First-principles data

Task: estimate the DFT-r2SCAN result for uranium trisilicide in No. 221.
Answer: L* (CIELAB colour) 81, redness (a*) 0.00, b* coordinate in CIELAB colour space 2 and chroma (C*ab) 2

Q: What does DFT-r2SCAN give for Ta6RhPd in No. 200?
A: The L* (CIELAB colour) is 84, the redness (a*) is -1, the b* coordinate in CIELAB colour space is -3 and the chroma (C*ab) is 3.